Computed values

Within PBEsol+D3(BJ), Cd substituting for Na in NaSi2N3 (space group Cmc21) (25% Cd) (remark: doubtful) is found to have a total spin magnetic moment of the cell of 0.183 Bohr magnetons and a maximum local spin moment of 0.042 Bohr magnetons.
B substituting for C in CaCN2 (space group R-3m) (1 in 8) was studied in GGA-PBE, where its total spin magnetic moment of the cell equals 0.933 Bohr magnetons and its maximum local spin moment equals 0.211 Bohr magnetons.
A neutral N vacancy (site 4 of 4) in Mg2GeSiN4 (space group Pc) (32-atom cell) was studied in PBEsol+D3(BJ), where its total spin magnetic moment of the cell equals 0.999 Bohr magnetons and its maximum local spin moment equals 0.135 Bohr magnetons.
Within PBE+D3(BJ), a v_{P}^0 center (next to 1 Ga and 3 In) in trigonal ordered In0.5Ga0.5P (space group P3m1) (calculated in a cell of 36 atoms) (remark: doubtful) is found to have a total spin magnetic moment of the cell of 0.375 Bohr magnetons and a maximum local spin moment of 0.022 Bohr magnetons.
A v_{C}^0 center (next to 2 C and 2 Si) in tetragonal C3Si (space group P-4m2) (biaxial ε∥ = +1% on (001), 32 atoms/cell) was studied in GGA-PBEsol (remark: doubtful: the moment doesn't fit the electron count, so bands are partly filled on this k-mesh), where its total spin magnetic moment of the cell equals 0.932 Bohr magnetons and its maximum local spin moment equals 0.143 Bohr magnetons.
Within GGA-PBEsol, a C_{N} center (site 3 of 8) in monoclinic ordered Ge1.5Si1.5N4 (space group Pm) (1 of 16 replaced) is found to have a total spin magnetic moment of the cell of 1 Bohr magnetons and a maximum local spin moment of 0.373 Bohr magnetons.
A neutral Sn vacancy (site 2 of 6) in Sn3Ge2 (space group Cm) (30-atom cell) was studied in GGA-PBEsol (remark: doubtful), where its total spin magnetic moment of the cell equals 0.162 Bohr magnetons and its maximum local spin moment equals 0.021 Bohr magnetons.
Within GGA-PBEsol, an As_{Ga}^0 center in rhombohedral ordered In0.75Ga0.25P0.25As0.75 (space group R3m) (calculated in a cell of 32 atoms) (remark: doubtful) is found to have a total spin magnetic moment of the cell of 0.166 Bohr magnetons and a maximum local spin moment of 0.023 Bohr magnetons.
Within GGA-PBEsol, Co substituting for Pd in Pd (space group Fm-3m) (1 in 27) (remark: doubtful) is found to have a total spin magnetic moment of the cell of 7.433 Bohr magnetons.
Within GGA-PBEsol, a Cr_{Mn} center in manganese(II) titanate-II (1 of 8 replaced) is found to have a total spin magnetic moment of the cell of 1 Bohr magnetons and a maximum local spin moment of 3.732 Bohr magnetons.
Within r²SCAN, a v_{P}^0 center (site 2 of 3) in orthorhombic Al6P5As (space group Pmm2) (calculated in a cell of 24 atoms) (remark: doubtful: the moment doesn't fit the electron count, so bands are partly filled on this k-mesh) is found to have a total spin magnetic moment of the cell of 0.889 Bohr magnetons and a maximum local spin moment of 0.077 Bohr magnetons.
Within RPBE, a v_{Mo}^0 center in a sheet of ordered W0.5Mo0.5Se2 (calculated in a cell of 36 atoms) is found to have a total spin magnetic moment of the cell of 2 Bohr magnetons and a maximum local spin moment of 0.199 Bohr magnetons.
Within HSE, an As_{In}^0 center in cubic ordered InSb0.75As0.25 (space group P-43m) (calculated in a cell of 32 atoms) is found to have a total spin magnetic moment of the cell of 0.000 Bohr magnetons and a maximum local spin moment of 0.000 Bohr magnetons.
Within r²SCAN, N substituting for O in WO3 (space group Pm-3m) (8.33% N) is found to have a total spin magnetic moment of the cell of 1 Bohr magnetons.
A Cu_{Mg} center in a sheet of MgI2 (magnesium iodide) (1 of 12 replaced) was studied in r²SCAN, where its total spin magnetic moment of the cell equals 1 Bohr magnetons and its maximum local spin moment equals 0.384 Bohr magnetons.
Within r²SCAN, a Sn_{Al} center in rhombohedral MgScAlO4 (space group R3m) (ε_biaxial = +0.5%, strain plane (0001) in the ordered-cell basis, doping level 1/4) (remark: doubtful) is found to have a total spin magnetic moment of the cell of 0.125 Bohr magnetons and a maximum local spin moment of 0.034 Bohr magnetons.